Crystal, Symmetry, System, Method, Remark, Minimum hydrogen ion kinetic energy to reach the recoil threshold for any stable defect [eV], Minimum helium ion kinetic energy to reach the recoil threshold for any stable defect [eV], Minimum boron ion kinetic energy to reach the recoil threshold for any stable defect [eV], Minimum fluorine ion kinetic energy to reach the recoil threshold for any stable defect [eV], Minimum argon ion kinetic energy to reach the recoil threshold for any stable defect [eV], Minimum arsenic ion kinetic energy to reach the recoil threshold for any stable defect [eV]
GaN, P63mc, "recoiling N atom, wurtzite structure, bonded to 4 Ga, 192-atom cell at 0 K, kicked along [0.45 -1 0.55 0.56], 32° from pointing at a bonded neighbour, on a line that passes 1.0 Å from the Ga atom 1.6 Å ahead", r2SCAN molecular dynamics, not checked against measurements; from the kinematics of one head-on collision with a free atom, 59.9, 21.7, 15.3, 15.4, 19.5, 28.3
GaP, F-43m, "recoiling P atom, bonded to 4 Ga, 144-atom cell at 0 K, kicked along [1 0.08 0.09], 55° from pointing at a bonded neighbour, on a line that passes 1.4 Å from the Ga atom 4.3 Å ahead", r2SCAN molecular dynamics, not checked against measurements; from the kinematics of one head-on collision with a free atom, 123, 37.0, 19.6, 15.9, 15.2, 18.1